formula	case	method	remark	common logarithm of the forward reaction rate coefficient (per second, from the adsorbed state) at 250 °C
amorphous HfO2 surface bearing 6.7 OH groups per nm²	reaction SiH3(nBu) → SiH2(nBu)* + H* (with one of the surface's OH pulled off it and onto the Si in the product's settled form, so that the unit has no bond to the surface; SiH3(nBu) = butylsilane), 1.19 nm² cell, gas at 10 Pa	transition-state theory on rev-vdW-DF2//r²SCAN+rVV10	this method missed its lab check on sticking probabilities; one patch of a glass that a learned potential made; with estimated vibrations	1.5
amorphous SiO2 with 4.1 OH per nm²	reaction O-[C3H9Si]* + GaCl3 → O-GaCl2* + [C3H9Si]Cl at a full inhibitor layer of (dimethylamino)trimethylsilane (bound by SiMe3(NMe2) + H* → SiC3H9* + C2H7N; 2.8 per nm²), 1.45 nm² cell, gas at 10 Pa	transition-state theory on rev-vdW-DF2//r²SCAN+rVV10	not checked against measurements; one patch of a glass that a learned potential made; the slab has a lower form; with estimated vibrations	-2.5
bare Cu(111)	reaction SiH2(NEt2)2 → SiH(NEt2)2* + H* (SiH2(NEt2)2 = bis(diethylamino)silane) at a full inhibitor layer of butanethiol (bound by BuSH → C4H9S* + ½ H2; 6.1 per nm²), 1.48 nm² cell, gas at 10 Pa	transition-state theory on rev-vdW-DF2//r²SCAN+rVV10	not checked against measurements; a surface atom is drawn up, over an unknown barrier; from a constrained structure, not a true saddle; its electronic state is in doubt; with estimated vibrations	-21.1
clean (110) surface of tungsten	reaction [C8H17O3P]H* + HfCl4 → [C8H17O3P]HfCl3* + HCl at a full inhibitor layer of octylphosphonic acid (bound by OctPO3H2 → PC8H18O3* + ½ H2; 5.4 per nm²), less one molecule per cell,, 1.48 nm² cell, gas at 10 Pa	transition-state theory on rev-vdW-DF2//r²SCAN+rVV10	not checked against measurements; from a constrained structure, not a true saddle; the reference layer relaxed to a lower form; the top may be a constrained point on the way into the layer; with estimated vibrations	-19.3
clean (0001) surface of ruthenium	reaction [C4H10O3Si]H* + RuO4 → [C4H10O3Si]ORuO2(OH)* at a full inhibitor layer of butyltrihydroxysilane (bound by Si(nBu)(OH)3 → SiC4H11O3* + ½ H2; 5.1 per nm²), 1.57 nm² cell, gas at 10 Pa	transition-state theory on optB88-vdW//r²SCAN+rVV10	not checked against measurements; the adsorbed precursor is ionized, so this holds only at about one per cell; with estimated vibrations	-2.4